Calculated properties

Formula & Case & Method & Mean shielding of ⁷⁵As [ppm] \\
\hline
dimorphite (tetraarsenic trisulfide) & element: As & r²SCAN-L & 971 \\